Computed values

| Formula | Space group | Method | Magnetic moment [μ_B/atom] |
|---|---|---|---|
| TlKO | P21/m | r²SCAN+rVV10 | 0.00 |
| KSrBr3 | R-3 | r²SCAN+rVV10 | 0.00 |
| LiV2Os | F-43m | r2SCAN meta-GGA | 0.40 |
| SnBi2CaI4 | P-3m1 | r²SCAN+rVV10 | 0.00 |